Relaxed structures from a DFT study of SiHCl2 adsorbed on Si-terminated IrSi(011) (axes b < a < c) precovered with 4.4 PF3 per nm²

They can include metastable forms and reference structures, such as a clean host or a free molecule. Learned potentials proposed many of the starting structures, and made any amorphous part.

A slab (Cl2F21HIr48P7Si49), relaxed in rev-vdW-DF2 with the first 48 atoms held:
128
Lattice="13.176 0 0 -5.5698 11.9409 0 0 0 25" pbc="T T F"
Si 6.923 2.416 6
Si -0.296 2.818 6
Si 2.237 5.401 6
Si 8.194 5.803 6
Si -2.449 8.386 6
Si 3.507 8.788 6
Si 6.04 11.371 6
Si -1.179 11.774 6
Ir 0.398 0.6 6.788
Ir 4.62 2.107 6.788
Ir 8.888 3.585 6.788
Ir -0.066 5.092 6.788
Ir 4.201 6.571 6.788
Ir 8.423 8.078 6.788
Ir -0.485 9.556 6.788
Ir 3.737 11.063 6.788
Ir 6.696 0.194 7.05
Ir 10.963 1.672 7.05
Ir 2.009 3.179 7.05
Ir 6.277 4.657 7.05
Ir -2.677 6.164 7.05
Ir 1.59 7.643 7.05
Ir 5.812 9.15 7.05
Ir -3.096 10.628 7.05
Si 2.703 0.961 7.837
Si 8.66 1.364 7.837
Si 11.193 3.947 7.837
Si 3.973 4.349 7.837
Si 6.506 6.932 7.837
Si -0.713 7.334 7.837
Si 1.82 9.917 7.837
Si 7.777 10.319 7.837
Si 12.434 0.724 8.916
Si 5.215 1.126 8.916
Si 7.747 3.709 8.916
Si 0.528 4.111 8.916
Si 3.061 6.694 8.916
Si 9.018 7.096 8.916
Si -1.625 9.68 8.916
Si 4.331 10.082 8.916
Ir 10.131 0.415 9.704
Ir 1.222 1.894 9.704
Ir 5.444 3.401 9.704
Ir 9.712 4.879 9.704
Ir 0.758 6.386 9.704
Ir 5.025 7.864 9.704
Ir -3.929 9.371 9.704
Ir 0.339 10.849 9.704
Ir -1.364 2.992 9.898
Ir 2.843 4.48 9.888
Ir 7.107 5.971 9.896
Ir -1.842 7.457 9.91
Ir 2.411 8.954 9.904
Ir 6.643 10.448 9.894
Ir -2.267 11.936 9.892
Ir 7.546 1.523 9.954
Si 9.538 2.67 10.647
Si 3.54 2.234 10.74
Si 4.752 5.672 10.735
Si -4.61 11.628 10.746
Si -1.145 5.233 10.772
Si 7.361 8.209 10.755
Si 0.088 8.638 10.768
Si 2.664 11.187 10.81
Si 0.025 2.097 11.846
Si 6.012 2.349 11.83
Si 8.545 5.083 11.843
Si 1.461 5.415 11.835
Si 3.83 8.126 11.846
Si -3.222 8.353 11.848
Si -0.825 11.053 11.853
Si 5.223 11.366 11.865
Ir 10.909 1.795 12.449
Ir 2.167 3.206 12.447
Ir 6.202 4.79 12.422
Ir -3.127 10.763 12.439
Ir 1.556 7.802 12.514
Ir 5.981 9.187 12.48
Ir 6.824 0.188 12.562
Ir -2.538 6.163 12.55
Ir 8.214 2.756 12.712
Ir -0.508 4.228 13.142
Ir 4.159 1.243 13.211
Ir 3.618 5.806 13.173
Ir 7.97 7.197 13.204
Ir -1.077 8.773 13.183
Ir 3.303 10.236 13.214
Ir 7.43 11.766 13.193
Si 1.828 1.011 13.295
Si -0.277 6.552 13.333
Si 5.626 6.989 13.253
Si 8.219 9.533 13.312
Si 4.383 3.581 13.358
Si 10.297 3.941 13.418
Si 0.936 9.979 13.376
Si 9.115 0.636 13.509
Si 8.152 2.512 14.995
H 9.026 1.123 15.187
P -0.125 3.655 15.229
P 4.253 0.627 15.323
P 3.241 5.78 15.344
P 7.826 6.67 15.349
P -1.663 8.599 15.308
P 3.348 9.801 15.386
P 7.059 11.587 15.366
F 1.306 3.247 15.76
Cl 9.745 3.77 15.804
F 7.088 5.335 15.791
F -0.903 2.455 15.894
F -3.083 9.006 15.867
F -2.39 11.557 15.896
F 1.846 6.064 16.027
F -1.567 7.181 16.003
F 2.333 8.763 16.021
F 7.237 10.169 16.044
F -0.049 11.876 15.951
F 11.286 0.042 16.1
F 3.624 4.483 16.17
F 4.116 6.764 16.213
F 6.957 7.633 16.242
F 4.643 9.358 16.158
F 0.473 0.381 16.32
F -0.46 4.716 16.345
F 9.05 6.572 16.331
F 2.954 11.001 16.343
F 4.027 1.74 16.413
F -0.781 9.353 16.373
Cl 6.936 2.449 16.643

A slab (Cl2F21HIr48P7Si49), relaxed in rev-vdW-DF2 with the first 48 atoms held:
128
Lattice="13.176 0 0 -5.5698 11.9409 0 0 0 25" pbc="T T F"
Si 6.923 2.416 6
Si -0.296 2.818 6
Si 2.237 5.401 6
Si 8.194 5.803 6
Si -2.449 8.386 6
Si 3.507 8.788 6
Si 6.04 11.371 6
Si -1.179 11.774 6
Ir 0.398 0.6 6.788
Ir 4.62 2.107 6.788
Ir 8.888 3.585 6.788
Ir -0.066 5.092 6.788
Ir 4.201 6.571 6.788
Ir 8.423 8.078 6.788
Ir -0.485 9.556 6.788
Ir 3.737 11.063 6.788
Ir 6.696 0.194 7.05
Ir 10.963 1.672 7.05
Ir 2.009 3.179 7.05
Ir 6.277 4.657 7.05
Ir -2.677 6.164 7.05
Ir 1.59 7.643 7.05
Ir 5.812 9.15 7.05
Ir -3.096 10.628 7.05
Si 2.703 0.961 7.837
Si 8.66 1.364 7.837
Si 11.193 3.947 7.837
Si 3.973 4.349 7.837
Si 6.506 6.932 7.837
Si -0.713 7.334 7.837
Si 1.82 9.917 7.837
Si 7.777 10.319 7.837
Si 12.434 0.724 8.916
Si 5.215 1.126 8.916
Si 7.747 3.709 8.916
Si 0.528 4.111 8.916
Si 3.061 6.694 8.916
Si 9.018 7.096 8.916
Si -1.625 9.68 8.916
Si 4.331 10.082 8.916
Ir 10.131 0.415 9.704
Ir 1.222 1.894 9.704
Ir 5.444 3.401 9.704
Ir 9.712 4.879 9.704
Ir 0.758 6.386 9.704
Ir 5.025 7.864 9.704
Ir -3.929 9.371 9.704
Ir 0.339 10.849 9.704
Ir 3.304 0.007 9.897
Ir 7.545 1.515 9.92
Ir -1.378 2.982 9.89
Ir 2.848 4.479 9.903
Ir 7.104 5.969 9.89
Ir -1.841 7.462 9.897
Ir 2.418 8.956 9.895
Ir 6.645 10.449 9.898
Si 9.498 2.67 10.695
Si -4.609 11.639 10.741
Si 3.556 2.244 10.785
Si -1.137 5.226 10.764
Si 4.771 5.661 10.752
Si 7.352 8.21 10.766
Si 0.085 8.647 10.755
Si 2.666 11.194 10.772
Si 0.054 2.171 11.85
Si 8.537 5.121 11.843
Si 1.491 5.418 11.844
Si -3.22 8.398 11.841
Si -0.83 11.072 11.843
Si 6.086 2.432 11.869
Si 3.864 8.106 11.852
Si 5.262 11.39 11.852
Ir -3.129 10.79 12.444
Ir 6.835 0.233 12.509
Ir 10.935 1.849 12.47
Ir 2.18 3.234 12.518
Ir 6.249 4.841 12.458
Ir -2.523 6.212 12.503
Ir 1.581 7.811 12.472
Ir 5.974 9.2 12.512
Ir 8.277 2.808 13.034
Ir 4.161 1.266 13.171
Ir -0.536 4.255 13.194
Ir 3.638 5.786 13.205
Ir 7.991 7.249 13.192
Ir -1.051 8.796 13.164
Ir 3.304 10.246 13.2
Ir 7.422 11.792 13.172
Si 9.096 0.632 13.331
Si 1.816 1.044 13.282
Si -0.265 6.573 13.307
Si 8.225 9.573 13.325
Si 0.955 9.996 13.327
Si 10.277 4.023 13.356
Si 5.644 7.005 13.354
Si 4.488 3.593 13.53
Si 7.582 2.548 15.246
P 4.024 0.68 15.323
P -0.354 3.672 15.31
P 3.001 5.873 15.306
P 8.198 6.755 15.333
P -1.463 8.665 15.332
P 6.935 11.671 15.322
P 3.358 9.858 15.378
F -2.506 11.433 15.742
H 7.301 1.2 15.779
Cl 5.655 3.449 15.806
F 1.586 6.395 15.775
F 11.102 0.116 15.929
F 11.788 2.647 15.916
F 0.955 3.022 15.886
F 9.541 6.185 15.926
F 7.198 5.753 16.017
F -2.867 8.919 15.998
F -1.137 7.311 16.078
F 2.277 8.922 16.054
F 4.625 9.313 16.134
F 7.094 10.282 16.052
F 5.243 0.282 16.233
F 3 4.574 16.201
F 0.243 0.531 16.323
F 3.366 1.736 16.291
F 3.9 6.737 16.27
F -0.593 9.579 16.278
F 3.079 11.109 16.3
F -0.537 4.778 16.409
F 7.976 7.911 16.373
Cl 8.841 3.274 16.74

A slab (Cl2F21HIr48P7Si49), relaxed in rev-vdW-DF2 with the first 48 atoms held:
128
Lattice="13.176 0 0 -5.5698 11.9409 0 0 0 25" pbc="T T F"
Si 6.923 2.416 6
Si -0.296 2.818 6
Si 2.237 5.401 6
Si 8.194 5.803 6
Si -2.449 8.386 6
Si 3.507 8.788 6
Si 6.04 11.371 6
Si -1.179 11.774 6
Ir 0.398 0.6 6.788
Ir 4.62 2.107 6.788
Ir 8.888 3.585 6.788
Ir -0.066 5.092 6.788
Ir 4.201 6.571 6.788
Ir 8.423 8.078 6.788
Ir -0.485 9.556 6.788
Ir 3.737 11.063 6.788
Ir 6.696 0.194 7.05
Ir 10.963 1.672 7.05
Ir 2.009 3.179 7.05
Ir 6.277 4.657 7.05
Ir -2.677 6.164 7.05
Ir 1.59 7.643 7.05
Ir 5.812 9.15 7.05
Ir -3.096 10.628 7.05
Si 2.703 0.961 7.837
Si 8.66 1.364 7.837
Si 11.193 3.947 7.837
Si 3.973 4.349 7.837
Si 6.506 6.932 7.837
Si -0.713 7.334 7.837
Si 1.82 9.917 7.837
Si 7.777 10.319 7.837
Si 12.434 0.724 8.916
Si 5.215 1.126 8.916
Si 7.747 3.709 8.916
Si 0.528 4.111 8.916
Si 3.061 6.694 8.916
Si 9.018 7.096 8.916
Si -1.625 9.68 8.916
Si 4.331 10.082 8.916
Ir 10.131 0.415 9.704
Ir 1.222 1.894 9.704
Ir 5.444 3.401 9.704
Ir 9.712 4.879 9.704
Ir 0.758 6.386 9.704
Ir 5.025 7.864 9.704
Ir -3.929 9.371 9.704
Ir 0.339 10.849 9.704
Ir 3.312 0.015 9.915
Ir 7.535 1.499 9.892
Ir -1.384 2.982 9.898
Ir 2.843 4.488 9.892
Ir 7.101 5.964 9.9
Ir -1.835 7.469 9.9
Ir 2.416 8.955 9.901
Ir 6.652 10.452 9.894
Si 3.53 2.273 10.7
Si 9.461 2.677 10.762
Si -1.129 5.226 10.761
Si 4.778 5.653 10.765
Si 7.362 8.208 10.762
Si 0.083 8.65 10.781
Si 2.675 11.196 10.75
Si -4.6 11.628 10.769
Si 6.156 2.441 11.848
Si 8.538 5.127 11.848
Si 3.851 8.108 11.838
Si -3.216 8.411 11.848
Si 5.291 11.402 11.843
Si 0.064 2.126 11.854
Si 1.486 5.432 11.852
Si -0.812 11.044 11.869
Ir 6.89 0.25 12.47
Ir 10.955 1.843 12.497
Ir 2.184 3.228 12.481
Ir 6.259 4.813 12.51
Ir -2.51 6.227 12.493
Ir 1.573 7.82 12.492
Ir 5.981 9.207 12.479
Ir -3.12 10.772 12.496
Ir 4.17 1.226 13.039
Ir 8.331 2.837 13.168
Ir -0.493 4.264 13.183
Ir 3.639 5.788 13.181
Ir 7.97 7.236 13.201
Ir -1.043 8.813 13.223
Ir 3.294 10.22 13.194
Ir 7.454 11.797 13.192
Si 9.118 0.607 13.328
Si 10.332 4.039 13.313
Si -0.26 6.587 13.317
Si 5.627 7.015 13.312
Si 8.222 9.562 13.337
Si 1.858 1.051 13.359
Si 4.44 3.546 13.377
Si 0.958 10.024 13.433
Si 4.271 0.398 15.241
P 7.922 2.739 15.344
P -0.437 3.738 15.332
P 3.029 5.7 15.296
P -1.633 8.539 15.349
P 3.539 9.661 15.311
P 7.958 6.755 15.361
P 7.019 11.685 15.357
H -2.149 11.171 15.572
F 4.547 8.551 15.81
F 0.454 2.577 15.919
F 2.509 4.337 15.888
F 6.902 5.719 15.922
F 1.904 6.624 15.897
F -1.559 7.064 15.924
F -3.067 8.91 15.909
Cl 0.585 11.626 15.908
F 6.492 2.848 15.988
F 11.376 3.336 16.033
F 6.534 10.329 15.998
F 11.572 0.693 16.09
F 8.458 1.474 16.13
F 9.215 6.248 16.148
F 2.29 9.15 16.131
F 8.651 3.782 16.265
F 7.574 7.932 16.332
F 3.941 10.803 16.314
F -4.917 11.889 16.31
F -0.053 4.85 16.373
F 4.132 5.964 16.386
F -0.786 9.173 16.507
Cl 3.719 1.73 16.743

A slab (F21Ir48P7Si48), relaxed in rev-vdW-DF2 with the first 48 atoms held:
124
Lattice="13.176 0 0 -5.5698 11.9409 0 0 0 25" pbc="T T F"
Si 6.923 2.416 6
Si -0.296 2.818 6
Si 2.237 5.401 6
Si 8.194 5.803 6
Si -2.449 8.386 6
Si 3.507 8.788 6
Si 6.04 11.371 6
Si -1.179 11.774 6
Ir 0.398 0.6 6.788
Ir 4.62 2.107 6.788
Ir 8.888 3.585 6.788
Ir -0.066 5.092 6.788
Ir 4.201 6.571 6.788
Ir 8.423 8.078 6.788
Ir -0.485 9.556 6.788
Ir 3.737 11.063 6.788
Ir 6.696 0.194 7.05
Ir 10.963 1.672 7.05
Ir 2.009 3.179 7.05
Ir 6.277 4.657 7.05
Ir -2.677 6.164 7.05
Ir 1.59 7.643 7.05
Ir 5.812 9.15 7.05
Ir -3.096 10.628 7.05
Si 2.703 0.961 7.837
Si 8.66 1.364 7.837
Si 11.193 3.947 7.837
Si 3.973 4.349 7.837
Si 6.506 6.932 7.837
Si -0.713 7.334 7.837
Si 1.82 9.917 7.837
Si 7.777 10.319 7.837
Si 12.434 0.724 8.916
Si 5.215 1.126 8.916
Si 7.747 3.709 8.916
Si 0.528 4.111 8.916
Si 3.061 6.694 8.916
Si 9.018 7.096 8.916
Si -1.625 9.68 8.916
Si 4.331 10.082 8.916
Ir 10.131 0.415 9.704
Ir 1.222 1.894 9.704
Ir 5.444 3.401 9.704
Ir 9.712 4.879 9.704
Ir 0.758 6.386 9.704
Ir 5.025 7.864 9.704
Ir -3.929 9.371 9.704
Ir 0.339 10.849 9.704
Ir 7.537 1.499 9.894
Ir -1.376 2.986 9.909
Ir 2.843 4.483 9.905
Ir 7.107 5.978 9.908
Ir -1.84 7.464 9.899
Ir 2.417 8.952 9.897
Ir 6.651 10.46 9.903
Ir -2.273 11.94 9.904
Si 9.51 2.655 10.707
Si 3.526 2.249 10.764
Si -1.133 5.234 10.783
Si 4.76 5.673 10.758
Si 7.355 8.224 10.771
Si 0.089 8.639 10.763
Si 2.694 11.191 10.765
Si -4.598 11.637 10.784
Si 6.109 2.453 11.827
Si 8.561 5.179 11.83
Si 3.867 8.137 11.849
Si -3.197 8.43 11.845
Si -0.838 11.106 11.844
Si 0.088 2.138 11.882
Si 1.459 5.436 11.862
Si 5.271 11.427 11.87
Ir 6.869 0.255 12.468
Ir 2.19 3.248 12.544
Ir 6.248 4.848 12.477
Ir -2.496 6.257 12.527
Ir 1.575 7.833 12.503
Ir 6.009 9.226 12.515
Ir -3.107 10.809 12.523
Ir 10.981 1.842 12.563
Ir 8.332 2.875 12.748
Ir 4.225 1.31 13.193
Ir -0.499 4.285 13.191
Ir 3.64 5.859 13.186
Ir 7.986 7.218 13.236
Ir -1.04 8.848 13.207
Ir 3.325 10.264 13.168
Ir 7.468 11.811 13.196
Si 4.43 3.64 13.344
Si 10.291 4.046 13.319
Si 5.647 7.045 13.328
Si 0.979 10.022 13.317
Si 9.074 0.689 13.373
Si 1.887 1.053 13.417
Si -0.268 6.621 13.38
Si 8.243 9.558 13.37
P 4.973 0.969 15.235
P 3.175 5.767 15.343
P 8.07 6.4 15.296
P -1.638 8.939 15.324
P 3.421 9.835 15.337
P -0.429 3.86 15.358
P 7.023 11.716 15.357
F 6.117 1.936 15.731
F 6.903 5.462 15.812
F 9.256 5.496 15.822
F 0.036 11.567 15.795
F -2.429 10.171 15.921
F 11.194 0.112 16.003
F 11.733 2.841 16.021
F 1.769 6.107 15.975
F -2.519 7.806 15.976
F 2.415 8.811 16.001
F 0.874 3.375 16.095
F 3.421 4.401 16.111
F 4.733 9.337 16.053
F 7.289 10.36 16.134
F 0.311 0.678 16.294
F -0.77 5.082 16.301
F 4.065 6.653 16.297
F 3.094 11.047 16.297
F 3.967 1.216 16.426
F -0.474 8.903 16.386
F 8.021 7.433 16.482
